At the r2SCAN+rVV10 level, a cubic carbon(100)/fcc palladium(100) stack (remark: an idealized interface; this method failed its lab check) shows a clamped-ion inverse interface capacitance of -1.8 m²/F and a frozen-ion interfacial contribution to the equivalent oxide thickness of -0.6 Å.
At the r2SCAN+rVV10 level, a rock-salt erbium arsenide (100)/monoclinic Pd5B2(100) stack shows an ideal work of separation of 2.03 J/m2, a minimum interfacial distance of 2.40 Å and a work function difference (ErAs minus Pd5B2) of -0.41 eV.
According to r2SCAN+rVV10 with HSE06 band edges, P63/mmc InGaO3(0001) on Fd-3m Si(111) has a valence band step from Si to InGaO3 of -2.92 eV and a conduction band step from Si to InGaO3 of -0.74 eV.
At the r2SCAN+rVV10 level, a rhombohedral PdCoO2(0001)/hexagonal beryllium oxide (11-20) stack (remark: this method failed a lab check: work of separation) shows an ideal work of separation of 1.68 J/m2.
According to r2SCAN+rVV10 with HSE06 band edges, hexagonal BaAg5(0001)/tetragonal InGaAs2(100) [zincblende (110)] (remark: this method failed a lab check: a barrier's change between two metals on one substrate) has an n-type Schottky barrier height of 0.07 eV and a p-type Schottky barrier height of 0.49 eV.
According to DFT (r2SCAN), Au2Ga on ZnO(000-1) has an energy per unit interface area of 0.57 J/m2.
According to r2SCAN+rVV10, the lanthanum scandate (010) (orthorhombic perovskite type)–sodium(110) interface has an equilibrium interfacial distance d_0 of 1.19 Å.
At the r2SCAN+rVV10 with HSE06 band edges level, monolayer MoSSe (S side down) on Al(110) (remark: this method failed a lab check: a barrier's change between two contacts, against spectra) shows an n-type Schottky barrier height of 0.277 eV and a p-type Schottky barrier height of 1.67 eV.